{"formula": "Al(dmap)I adsorbed on Al/Cu-terminated θ-CuAl2(101)", "case": "dmap: 1-dimethylamino-2-propoxide", "xc": "rev-vdW-DF2", "intramolecular Al–N bond length of the adsorbed species [Å]": 2.08, "r_max(C–N), adsorbate-internal bonds [Å]": 1.50, "intramolecular Al–I bond length of the adsorbed species [Å]": 2.58}